Ti7Al (Fm-3m), neutral Va_Al, simulation box of 32 atoms; PBEsol; mean density of states in a window of roughly ±0.4 eV centred on EF 1.554 states/eV per atom